Calculated properties

We ran ωB97M-V//ωB97X-D3(BJ) on the gas-phase ligand exchange HfF4 + SiH(CH3)3 → HfHF3 + SiF(CH3)3 (remark: not checked against measurements) and found that its activation enthalpy at 298 K relative to the separated reactants on the singlet surface is 72.2 kJ mol⁻¹.

When the gas-phase protolysis BCl(NH2)2 + NH3 → B(NH2)3 + HCl is calculated with PBE0-D3(BJ)//ωB97X-D3(BJ) (remark: the same calculation in ωB97M-V missed its lab check on activation energies), the activation enthalpy at 298 K relative to the separated reactants on the singlet surface is 35.1 kJ mol⁻¹.

When the homogeneous gas-phase protolytic reaction between SiHI2OCH3 and CH3OH producing SiI2(OCH3)2 and H2 is calculated with r2SCAN-D4//ωB97X-D3(BJ) (remark: the same calculation in ωB97M-V missed its lab check on activation energies), the activation enthalpy at 298 K relative to the separated reactants on the singlet surface is 91.6 kJ mol⁻¹.

We ran r2SCAN-D4//ωB97X-D3(BJ) on the gas-phase protolysis Pt(MeCp)(CH3)3 + CH3C(O)OH → Pt(CH3C(O)O)(MeCp)(CH3)2 + CH4 (remark: the same calculation in ωB97M-V missed its lab check on activation energies) and found that its activation enthalpy at 298 K relative to the separated reactants on the singlet surface is 86.0 kJ mol⁻¹.

When the gas-phase reaction Ru(cyclo[CHCHCHCHN])(EtCp) + C6H5OH → Ru(OC6H5)(cyclo[CHCHCHCHN]) + EtCpH (second reactant: a molecular model of a phenolic hydroxyl; surface modeled: an oxidised carbon mask, or a resist; EtCpH: 1-ethylcyclopentadiene) is calculated with ωB97M-V//ωB97X-D3(BJ) (remark: not checked against measurements; the saddle lies below the separated products; part of the path wasn't followed, so the barrier may be higher), the activation enthalpy at 298 K relative to the separated reactants on the singlet surface is 184.2 kJ mol⁻¹.

We ran PBE0-D3(BJ)//ωB97X-D3(BJ) on the vapor-phase oxidative addition (OA) step Pt(CH3)2(CO)2 + GeH4 → PtH(GeH3)(CH3)2(CO)2 (remark: the same calculation in ωB97M-V missed its lab check on activation energies) and found that its activation enthalpy at 298 K relative to the separated reactants on the singlet surface is 77.2 kJ mol⁻¹.

When the gas-phase abstraction Rh(Me-amd)(CO)2 + NH2 → Rh(CH3NC(CH3)NCH2)(CO)2 + NH3 (Me-amd: N,N'-dimethylacetamidinate) is calculated with r2SCAN-D4//ωB97X-D3(BJ) (remark: the same calculation in ωB97M-V missed its lab check on activation energies), the activation enthalpy at 298 K relative to the separated reactants on the doublet surface is -40.0 kJ mol⁻¹.

When the vapor-phase conversion of MoOCl3 and SiCl3 into MoOCl2 and SiCl4 by an abstraction mechanism is calculated with CCSD(T)//ωB97X-D3(BJ) (remark: the same calculation in ωB97M-V missed its lab check on activation energies; its basis overbinds saddles with such heavy atoms, so the barrier is probably too low), the enthalpy of activation at 298 K (triplet pathway, from separated reactants) is -44.8 kJ mol⁻¹.